First-principles data

* 2H-GaAs, +5.4% shear deformation between [0001] and [1-100]: PET-OMAD-S (machine-learned potential) ΔE vs. the undeformed cell 6.451 meV per atom, shearing stress (τ) 1.687 GPa
* Sr2PbB3P3O15 [C2], +3% uniaxial deformation along [100]: PET-OMat-S (machine-learned potential) ΔE vs. the undeformed cell 3.692 meV per atom, σ (uniaxial, tension positive) 3.091 GPa
* MnCoPd2Ni2 [P2/m], -0.75% uniaxial deformation along [010]: HSE06 (remark: doubtful) ΔE vs. the undeformed cell 0.396 meV per atom, σ (uniaxial, tension positive) -1.175 GPa
* AuNi2InSn4 [P-3m1], (11-20)-plane biaxial strain: +0.5%: PET-MAD-S 1.6 (machine-learned potential) ΔE vs. the undeformed cell 0.489 meV per atom, average in-plane stress (σ_xx + σ_yy)/2 (tensile > 0) 0.731 GPa
* AuCu I, (100)-plane biaxial strain: -3%: r2SCAN+SOC (remark: doubtful) ΔE vs. the undeformed cell 6.670 meV per atom
* ordered LaAu2ZnAl0.5Ga0.5 [C222], +3.6% shear deformation between [100] and [010]: PBEsol ΔE vs. the undeformed cell 2.569 meV per atom, shearing stress (τ) 1.113 GPa
* CoPtNi2Si4 [Pm], +2% uniaxial deformation along [100]: PET-OMat-S (machine-learned potential) ΔE vs. the undeformed cell 2.556 meV per atom, σ (uniaxial, tension positive) 3.045 GPa
* Ga7P5Sb2 [R3m], +1.5% (10-10) biaxial strain, out-of-plane dimension fixed: PBEsol ΔE vs. the undeformed cell 4.623 meV per atom, average in-plane stress (σ_xx + σ_yy)/2 (tensile > 0) 2.372 GPa
* Pb2CdBr6 [P-31m], -0.5% uniaxial deformation along [11-20]: LDA ΔE vs. the undeformed cell 0.056 meV per atom, σ (uniaxial, tension positive) -0.124 GPa
* Co2NiAl5 [I4mm], +2.4% uniaxial strain along [100], other dimensions held: EAM (force field) ΔE vs. the undeformed cell 5.398 meV per atom, σ (uniaxial, tension positive) 5.687 GPa
* rock-salt CaO [Fm-3m], +2.4% [110] uniaxial strain, lateral dimensions fixed: TM ΔE vs. the undeformed cell 4.928 meV per atom, σ (uniaxial, tension positive) 5.156 GPa
* GaAl2As3 [P3m1], +3.6% biaxial strain in the (0001) plane: PET-OMat-S+D3(BJ) (machine-learned potential) ΔE vs. the undeformed cell 27.82 meV per atom, average in-plane stress (σ_xx + σ_yy)/2 (tensile > 0) 5.132 GPa
* AgZnGaSe3 [Cm], +1.5% uniaxial deformation along [010]: r2SCAN+D3(BJ)-ATM ΔE vs. the undeformed cell 1.034 meV per atom, σ (uniaxial, tension positive) 0.917 GPa
* ordered CaHf0.5Ti0.5O3 [I4/m], +0.8% uniaxial deformation along [100]: PBEsol+U ΔE vs. the undeformed cell 0.511 meV per atom, σ (uniaxial, tension positive) 1.718 GPa
* Ca2LaInS4 [P2/m], (001)-plane biaxial strain: -1.2%: PBEsol ΔE vs. the undeformed cell 1.705 meV per atom, average in-plane stress (σ_xx + σ_yy)/2 (tensile > 0) -0.883 GPa
* okayamalite (Ca2B2SiO7), -2% uniaxial deformation along [100]: PET-OMAD-S (machine-learned potential) ΔE vs. the undeformed cell 3.142 meV per atom, σ (uniaxial, tension positive) -4.993 GPa
* LaY3Ge2Mo2O16 [C2], +3% biaxial strain in the (010) plane, other dimensions held: MACE-MPA-0 (machine-learned potential) ΔE vs. the undeformed cell 22.04 meV per atom, average in-plane stress (σ_xx + σ_yy)/2 (tensile > 0) 8.421 GPa
* Ag5Cu3 [P2/m], (001)-plane biaxial strain: +1.6%: PET-OMAD-S (machine-learned potential) ΔE vs. the undeformed cell 2.701 meV per atom, average in-plane stress (σ_xx + σ_yy)/2 (tensile > 0) 1.721 GPa
* Sb2Se2Te [R-3m], +2% uniaxial strain along [0001]: PET-OMAD-S+D3(BJ) (machine-learned potential) ΔE vs. the undeformed cell 1.154 meV per atom, σ (uniaxial, tension positive) 0.697 GPa
* Ga [R-3m], -2.25% (0001) biaxial strain, out-of-plane dimension fixed: BEEF-vdW (remark: doubtful) ΔE vs. the undeformed cell 7.667 meV per atom
* Mg2GeO4 [I-42d], (001)-plane biaxial strain: +3%: rigid-ion Morse (force field) ΔE vs. the undeformed cell 4.356 meV per atom, average in-plane stress (σ_xx + σ_yy)/2 (tensile > 0) 2.118 GPa
* Mg2Cd3Se3Te2 [R3m], -3% biaxial strain in the (10-10) plane: PBEsol ΔE vs. the undeformed cell 11.13 meV per atom, average in-plane stress (σ_xx + σ_yy)/2 (tensile > 0) -1.905 GPa
* ordered Ba0.75Sr0.25Mg [P4/mmm], +1.5% uniaxial deformation along [001]: PBEsol (remark: doubtful) ΔE vs. the undeformed cell 0.147 meV per atom
* ordered In0.25Al0.75N [Pm], (001)-plane biaxial strain: +3%: PBEsol ΔE vs. the undeformed cell 21.53 meV per atom, average in-plane stress (σ_xx + σ_yy)/2 (tensile > 0) 9.755 GPa
* Ta3Co5 [Cmmm], -1.2% uniaxial deformation along [010]: PET-OMat-S (machine-learned potential) ΔE vs. the undeformed cell 1.148 meV per atom, σ (uniaxial, tension positive) -2.304 GPa
* NiCo2S4 [Fd-3m], (001)-plane biaxial strain: -3%: PET-MAD-S 1.6 (machine-learned potential) ΔE vs. the undeformed cell 19.58 meV per atom, average in-plane stress (σ_xx + σ_yy)/2 (tensile > 0) -7.623 GPa
* In2B3N4As [Imm2], +4.5% biaxial strain in the (001) plane, other dimensions held: r2SCAN+D3(BJ) ΔE vs. the undeformed cell 46.05 meV per atom, average in-plane stress (σ_xx + σ_yy)/2 (tensile > 0) 13.41 GPa
* SiS [Cmc21], +2.25% uniaxial deformation along [100]: rVV10 ΔE vs. the undeformed cell 5.147 meV per atom, σ (uniaxial, tension positive) 3.252 GPa
* UBi2O6 [P-3m1], (0001)-plane biaxial strain: +0.5%: r2SCAN ΔE vs. the undeformed cell 0.536 meV per atom, average in-plane stress (σ_xx + σ_yy)/2 (tensile > 0) 1.236 GPa
* ordered Hg0.75Zn0.25S0.25Te0.75 [R3m], +1.8% shear deformation between [11-20] and [0001]: r2SCAN ΔE vs. the undeformed cell -0.251 meV per atom, shearing stress (τ) 0.143 GPa
* pseudowollastonite-type SrSiO3, (010)-plane biaxial strain: -1%: r2SCAN ΔE vs. the undeformed cell 1.572 meV per atom, average in-plane stress (σ_xx + σ_yy)/2 (tensile > 0) -1.501 GPa
* Mg6Pd2AlGa [Pmm2], +0.5% uniaxial strain along [010]: PBEsol (remark: doubtful) ΔE vs. the undeformed cell 0.076 meV per atom